DFT results

Scandium replacing hafnium neighboring the hydrogen interstitial in ordered Hf<sub>0.5</sub>Zr<sub>0.5</sub>O<sub>2</sub> [Pc] (ordered alloy structure) was studied in HSE06 (remark: the host may rearrange around Sc_Hf(+1)), where its binding energy of the complex for Fermi level at the host's own trapped hole's level (> 0 is attractive) equals 0.07 eV. O vacancy in NaPbB5O9 [P21/c] (site 4e at 0.43 0.63 0.73, in the growth that favours it most) was studied in r2SCAN with HSE06 band edges (remark: further charges may be stable), where its E<sub>form</sub> (E<sub>F</sub> at midgap) equals 2.42 eV. The (211) face of lanthanum osmium oxide (La<sub>4</sub>Os<sub>6</sub>O<sub>19</sub>) [I23] (outermost layer O, subsurface O, Os, Os (out of OsO) and 3 O) was studied in r2SCAN, where its work function equals 5.15 eV. Fluorine replacing oxygen in ordered Sn<sub>0.875</sub>Ge<sub>0.125</sub>O<sub>2</sub> [Immm] (crystallographic site 8l, frac. coords. 0 0.19 0.38, growth regime where the defect forms most easily) was studied in r2SCAN with HSE06 band edges, where its energy of formation for net charge +1 with the electron chemical potential at the VBM equals -2.45 eV and its energy of formation for net charge 0 with the electron chemical potential at the VBM equals 0.36 eV. Within r2SCAN with HSE06 band edges, Ti on Ta's site in CsBa2Ta3O10 [P4/mmm] (site 1d at 0.5 0.5 0.5, in the growth that favours it most) (remark: further charges may be stable) is found to have an energy of formation for net charge 0 with the electron chemical potential at the VBM of 1.25 eV and an energy of formation for net charge -1 with the electron chemical potential at the VBM of 2.22 eV. Within r2SCAN, the (100) surface of sulvanite Cu3VS4 [P-43m] (ending in half a plane of Cu over 2 S) is found to have an outward relaxation of surface Cu atoms relative to the slab center of -0.26 angstrom. Within r2SCAN, the random-alloy phase of Be<sub>0.25</sub>Zn<sub>0.75</sub>SiN<sub>2</sub> [Pna2<sub>1</sub>] is found to have an E<sub>form</sub> of -1.04 eV atom⁻¹. Within r2SCAN with HSE06 band edges, an aluminum-on-indium antisite defect in ordered In<sub>0.5</sub>Al<sub>0.5</sub>P [I-42d] (in the growth environment that most promotes this defect) is found to have an E<sub>form</sub> (E<sub>F</sub> at midgap) of 0.10 eV.